First-principles data

* TaWS4 [Cm], sheet, 1 layer: PBE+D3(BJ) energy of cleavage 0.59 J/m^2